Calculated properties

Compound & Space group & System & Method & Remark & Isotropic ¹⁷O hyperfine coupling a [MHz] & Axial ¹⁷O hyperfine coupling b (A∥ = a + 2b) [MHz] \\
\hline
alpha-quartz SiO$_{2}$ & P3$_{2}$21 & Cu atom occupying a Si lattice site (Cu$_\text{Si}$), charge -2, spin 1/2, about C2 symmetry, nucleus: O with 2 Si at 1.61 to 1.65 Å, 4.4 Å from the atom with the most spin, mean of 2 alike & r2SCAN on HSE06 geometries & in a test radical the isotropic part was over 25% off the all-electron value & -0.81 & -0.68 \\
monoclinic HfO$_{2}$ & - & S atom occupying an O lattice site (S$_\text{O}$), charge +1, spin 1/2, on the O site with 3 Hf at a mean 2.08 Å, about C1 symmetry, nucleus: O with 3 Hf at 2.07 to 2.14 Å, 2.58 Å from the atom with the most spin & r2SCAN on HSE06 geometries & this charge is never the stable one; in a test radical the isotropic part was over 25% off the all-electron value & -6.77 & -5.07 \\